Formula	Space group	Case	Functional	Remark	Result
HZO (HfZrO4)	Pc	gallium–yttrium defect pair (GaHf–YHf), an ordered alloy	HSE06	some electrons of Ga_Hf–Y_Hf(-4) may be the host's own; the host may rearrange around Ga_Hf–Y_Hf(-4)	metastable ε(-3/-4) − Ev 5.33 eV; metastable Ec − ε(-3/-4) 0.25 eV
hexagonal boron nitride	-	migration of the O_N–V_N pair, q = +2	RPA+ on r2SCAN's orbitals	The guest and the vacancy have formal charges of one sign, so they may repel, and be kept together only by the definition; At the highest saddle the closed shell isn't the lowest electronic state; this method missed its lab check	energy barrier for diffusion within the (0 0 1) plane 6.04 eV
zirconia (ZrO2)	Pca21	tin-on-zirconium substitution (SnZr), in the growth that favours it most	r2SCAN with HSE06 band edges	further charges may be stable	formation energy with the Fermi level at midgap 0.62 eV
BeAs2	C2/c	tin-on-arsenic substitution (SnAs), site 8f at 0.24 0.31 0.25, in the growth that favours it most	r2SCAN with HSE06 band edges	-	formation energy with the Fermi level at midgap 1.14 eV
PtCu4	I4/m	(121) surface, terminated by PtCu4 over PtCu4	r²SCAN	-	tensile surface stress τ averaged over in-plane directions 2.3 N/m
diamond cubic Si	Fd-3m	As on Si's site next to Sn on Si's site	HSE06	-	spin magnetic moment in the +1 charge state 0 μ_B
Ga8As7P	F-43m	-	r²SCAN	-	heat of formation -0.46 eV/atom
hexavanadium tridecaoxide (V6O13)	Fmmm	(013) surface, terminated by half a layer of O over O and O	r²SCAN	-	E_vac − EF 5.51 eV